Computed values

We ran mBEEF on the neutral H interstitial (H_i) in Ti7Co3 in P6_3mc (supercell of 40 atoms, under titanium-rich conditions) (remark: doubtful: it includes the strain energy of another functional's geometry) and found that its formation enthalpy is -0.3 eV.
We ran GGA-PBEsol on the neutral H interstitial (H_i) in VFe2Ni in P4/mmm (32-atom simulation cell) (remark: doubtful) and found that its near-Fermi-level density of states (DOS, window half-width ≈ 0.4 eV) is 0.841 states/eV per atom, its spin polarization around the Fermi energy is -32.24 %, its total magnetic moment per cell is 19.27 μ_B and its largest local spin magnetic moment μ_spin is 1.645 μ_B.
We ran r2SCAN+rVV10 on the (110) β-Co2As2O7 surface in C2/m (film thickness 5.0 Å) and found that its largest local spin magnetic moment μ_spin is 2.595 μ_B.
We ran HISS on the (001) surface of ScMoO4F in C2/m (14.8 Å film) and found that its CBM depth below vacuum is 4.8 eV.
As measured, MnBr2 (CdI2 type, P-3m1) has a density of 4.385 g/cm³ (298 K, pycnometry in toluene). We ran rev-vdW-DF2 on MnBr2 in P6_3mc and found that its unit-cell parameter a is 3.834 angstrom, its c-axis lattice parameter is 12.47 angstrom, its calculated density is 4.492 g/cm³, its average nearest-neighbor distance is 2.683 angstrom and its average interlayer spacing is 6.236 angstrom.
As measured, undoped ZnIn2Se4 (defect chalcopyrite, I-4) has a band gap of 1.82 eV (298 K). When a neutral Zn vacancy defect (Vac_Zn) in ZnIn2Se4 in P-42m (28-atom simulation cell) is calculated with HSE, the theoretical largest energy gap near the Fermi level is 1.238 eV, the theoretical E_LUMO − E_HOMO is 1.238 eV, the total magnetic moment per cell is 2 μ_B and the largest local spin magnetic moment μ_spin is 0.355 μ_B.
We ran r²SCAN on Ag substituting for Pd in Pd3AuSn2Sb6 in R-3 (1 in 6) and found that its unit-cell parameter a is 9.348 angstrom, its c-axis lattice parameter is 11.44 angstrom, its doped-site bond distance d_avg, averaged over the 6 nearest neighbours is 2.829 angstrom and its relative change in mean atomic volume is 1.410 %.
When Cu2HfSe2Te in C2/m is calculated with r²SCAN, the formation energy per atom is -0.8 eV/atom.